Simulation summary

We ran DFT-PBEsol on a neutral V_Be center (site 1 of 2) in Be2 Mn1 (#194) (supercell size: 36 atoms) and found that its average DOS within approximately ±0.4 eV of the Fermi level is 0.625 states/eV per atom. We ran TPSS on fluorite-type cobalt disilicide and found that its average DOS within approximately ±0.4 eV of the Fermi level is 0.340 states/eV per atom. When a neutral V_Si center (next to 2 Pt, 4 Si and 4 Zr) in Pt1 Si2 Zr1 (#26) (supercell size: 32 atoms) is calculated with DFT-PBE, the average DOS within approximately ±0.4 eV of the Fermi level is 0.512 states/eV per atom. When a neutral Si_W center in Si4 Ta1 W1 (#65) (supercell size: 36 atoms) is calculated with DFT-PBEsol, the average DOS within approximately ±0.4 eV of the Fermi level is 0.246 states/eV per atom. We ran DFT-r2SCAN on C15 HfV2 (Fd-3m) and found that its average DOS within approximately ±0.4 eV of the Fermi level is 2.164 states/eV per atom. We ran r2SCAN+D3(BJ) on Mo2 Re1 S8 Ta1 (#25) and found that its average DOS within approximately ±0.4 eV of the Fermi level is 0.355 states/eV per atom. We ran DFT-r2SCAN on In substituting for Al in MoRu2Al (Fm-3m) (1 in 8) and found that its average DOS within approximately ±0.4 eV of the Fermi level is 0.759 states/eV per atom. When a Nb_Mo center (site 1 of 2) in molybdenum mononitride (#194) (-0.8% (0001) epitaxial strain, dopant fraction 1/16) is calculated with DFT-PBEsol, the average DOS within approximately ±0.4 eV of the Fermi level is 0.376 states/eV per atom.